r²SCAN run on H interstitial in amorphous In-Ga-Zn-O (In:Ga:Zn = 2:2:1), charge +1, as a hydroxyl whose O is bonded to In at 2.32 Å, In at 2.34 Å, In at 2.35 Å, with the next O 1.8 Å from H (remark: a learned potential made the glass; this method's wavenumbers just missed their lab check) finished: harmonic ν(O-H) = 3253 cm-1, d(O–H) = 0.990 Å, Bader atomic charge of H = 0.61 e
r²SCAN run on low-density a-InGaZnO4 (4.75 g/cm³) with interstitial H, charge -1, as a hydroxyl whose O is bonded to Zn at 2.00 Å, In at 2.33 Å, In at 2.48 Å, with the next O 2.5 Å from H (remark: a learned potential made the glass; this method's wavenumbers just missed their lab check) finished: harmonic ν(O-H) = 3675 cm-1, d(O–H) = 0.971 Å, Bader atomic charge of H = 0.58 e
r²SCAN run on interstitial H in amorphous Ga-Zn oxide (Ga:Zn = 2:1), charge -1, as a hydroxyl whose O is bonded to Ga at 1.93 Å, Ga at 2.15 Å, with the next O 2.51 Å from H (remark: a learned potential made the glass; this method's wavenumbers just missed their lab check) finished: harmonic ν(O-H) = 3748 cm-1, d(O–H) = 0.966 Å, Bader atomic charge of H = 0.59 e
r²SCAN run on H interstitial in amorphous In-Ga-Zn-O (In:Ga:Zn = 4:1:1), charge +1, as a hydroxyl whose O is bonded to In at 2.20 Å, In at 2.21 Å, In at 2.38 Å, with the next O 2.47 Å from H (remark: a learned potential made the glass; this method's wavenumbers just missed their lab check) finished: harmonic ν(O-H) = 3726 cm-1, d(O–H) = 0.967 Å, Bader atomic charge of H = 0.57 e